Calculated properties

Q: What does DFT-PBE give for tetragonal ReLa2O6 in I4/mmm?
A: The volume is 14.1 Å³/atom.

Q: What does DFT-r2SCAN give for triclinic CuTlF6 in P-1?
A: The formation energy is -1.72 eV/atom.

Task: estimate the DFT-r2SCAN result for Be5SiAs2 in I-4m2.
Answer: magnetic moment 0.00 μB/atom

Task: estimate the DFT-r2SCAN result for RbAg4Sb2 in R-3m.
Answer: volume 26.2 Å³/atom